[r²SCAN+rVV10] Si(110) covered with hydrogen except at the reacting site, band of the wag of SiH2 bonded to Cl and Ge (one mode per cell) at the reacting site after the step SiH2Cl2(g) → SiH2Cl* + Cl* (at two bonded surface atoms (bare Si and bare Ge)), 1.3 nm² surface cell (remark: not checked against measurements; the product may have lower forms): integrated IR absorption intensity per cell, polarised along the surface normal = 92 km/mol